First-principles data

Q: What does r2SCAN+rVV10 give for beta-CsCoO2?
A: The E_form is -1.49 eV per atom.

Task: estimate the DFT (PBE) result for Tl3NbSe4 (I-43m).
Answer: net magnetic moment μ 0.00 μB/atom